First-principles data

LiZn<sub>2</sub>ScS<sub>4</sub> [P-3m1, No. 164], temperature: 1200 | PET-MAD | CTE anisotropy Δα (max − min over a, b and c) between 300 K and 1200 K, from MD using a universal MLIP 3.3 ppm/°C